First-principles data

crystal, case, method, remark, "minimum segregation energy over all sites, relative to a substitutional site in bulk MoSi2 (negative if bound) [eV]"
Si-for-Mo substitution at the (114)[1-10] symmetric tilt grain boundary in MoSi2 with the C11b structure, antisite atoms at a planar density of 1 per 0.81 nm², DFT-r2SCAN, not checked against measurements, -2.78